Calculated properties

At the r²SCAN level, Na2AgHgF8 [P-1] shows a closest Ag–F contact distance of 1.93 Å, a closest Hg–F contact distance of 2.06 Å and a closest Na–F contact distance of 2.33 Å.

According to r²SCAN, BaPd2Au [R-3m] has a closest Pd–Au contact distance of 2.77 Å, a closest Ba–Pd contact distance of 3.21 Å and a closest Ba–Au contact distance of 3.30 Å.

At the r²SCAN level, Ba2NiZnN [P4/mmm] shows a closest Ni–N contact distance of 1.78 Å, a closest Ba–N contact distance of 2.91 Å and a closest Zn–Zn contact distance of 3.24 Å.

According to r²SCAN, RbIrSbO6 [P312] has a closest Ir–O contact distance of 1.93 Å, a closest Sb–O contact distance of 2.00 Å and a closest Rb–O contact distance of 2.89 Å.